crystal; space group; system; method; remark; result
manganese tantalum oxide Mn2Ta2O7; C2/m; vanadium on the tantalum site, 1 out of 6; r2SCAN; not the ground state; "net magnetic moment of the simulation cell (spin only) 30 Bohr magnetons; maximum spin magnetic moment on a single atom 4.293 Bohr magnetons"
tetragonal MoSrO4; -; potassium on the strontium site (KSr), 1 out of 8; HLE16; -; "net magnetic moment of the simulation cell (spin only) 1.006 Bohr magnetons; maximum spin magnetic moment on a single atom 0.074 Bohr magnetons"
Al2O3; Pbcn; H substituting for O (site 1 of 2), 1 in 24; LDA; -; "net magnetic moment of the simulation cell (spin only) 0.999 Bohr magnetons; maximum spin magnetic moment on a single atom 0.084 Bohr magnetons"
barium molybdenum telluride BaMo6Te6; P-6; antimony on the molybdenum site (SbMo) (site 1 of 2), 1 out of 12; r2SCAN; -; "net magnetic moment of the simulation cell (spin only) 1 Bohr magnetons; maximum spin magnetic moment on a single atom 0.171 Bohr magnetons"
HfTi2VO8; Cm; neutral O vacancy (site 3 of 8), 36-atom cell; r2SCAN; -; "net magnetic moment of the simulation cell (spin only) 5 Bohr magnetons; maximum spin magnetic moment on a single atom 1.368 Bohr magnetons"
ordered Cd0.2Zn0.8O; I-4; phosphorus on the oxygen site (PO) (next to 1 Cd and 3 Zn), 1 out of 15; optPBE-vdW; -; "net magnetic moment of the simulation cell (spin only) 1 Bohr magnetons; maximum spin magnetic moment on a single atom 0.252 Bohr magnetons"
Mg3BN3; P4/mmm; neutral boron vacancy defect (VB), 56-atom supercell; PBEsol+SOC; doubtful: the moment doesn't fit the electron count, so bands are partly filled on this k-mesh; "net magnetic moment of the simulation cell (spin only) 1.657 Bohr magnetons; maximum spin magnetic moment on a single atom 0.289 Bohr magnetons; maximum absolute local orbital moment 0.000 Bohr magnetons"
Ta2CrS5Se; Cm; P substituting for Se, 1 in 4; HISS; -; "net magnetic moment of the simulation cell (spin only) 9 Bohr magnetons; maximum spin magnetic moment on a single atom 2.931 Bohr magnetons"